Calculated properties

PET-OMat, by classical dynamics predicts that ScIn (P4/mmm) (temperature: 1600) has a mean α_L (300–1600 K) from uMLIP molecular dynamics of 22.8 10⁻⁶/K.